First-principles data

V2RbCsN4 [F-43m]; DFT-PBEsol; birefringence Δn (ne − no) 0.000
MoCa2SeO8 [I-4]; DFT-PBEsol; birefringence Δn (ne − no) -0.026
magnesium indium selenide (MgIn2Se4) [Fd-3m]; DFT-PBEsol; birefringence Δn (ne − no) 0.000
Nb3Rb2KO9 [P3m1]; DFT-PBEsol; birefringence Δn (ne − no) -0.112
Cu8SeO3 [F-43m]; DFT-PBEsol; birefringence Δn (ne − no) 0.000
LiTlS [P3m1]; DFT-PBEsol (remark: doubtful: two programs disagree under PBEsol); birefringence Δn (ne − no) 0.125
Al2BiLaO6 [R3]; DFT-PBEsol (remark: doubtful: two programs disagree under PBEsol); birefringence Δn (ne − no) -0.036
Ag4NaI5 [I4/mmm]; DFT-PBEsol (remark: doubtful: two programs disagree under PBEsol); birefringence Δn (ne − no) -0.029
scandium tantalate (ScTaO4) [I-4m2]; DFT-PBEsol; birefringence Δn (ne − no) -0.086
barium zirconate (BaZrO3) [I4/mcm]; DFT-r2SCAN; birefringence Δn (ne − no) 0.000
half-Heusler SnIrNb; AK13; birefringence Δn (ne − no) 0.000
Al5P4As [R3m]; DFT-PBEsol; birefringence Δn (ne − no) -0.001